Within one-shot HSE06 on r2SCAN+rVV10 orbitals and geometries, a free-standing (11-20) film of 6 cation layers cut from α (corundum, R-3c) Al2O3 (indexed on a 4.8 × 4.8 × 13.0 Å cell, with 1 H2O taken up on each face per 36 Å² cell) (remark: not checked against measurements) is found to have an energy relative to the bulk α (corundum, R-3c) phase and free H2O at 0 K of 214.1 meV per cation.